Task: estimate the HISS result for a Ge dangling bond back-bonded to three Ge atoms near the GeO₂/Ge(001) interface (0.9 Å into the Ge from interface 1, total charge 0, reaction: Ge-H + NH3 → Ge-NH2 + H2) (remark: one path at one site in one model; a route with other bond changes is lower; an end point may not be fully relaxed; not checked against measurements).
Answer: forward barrier 2.03 eV and reverse barrier 1.83 eV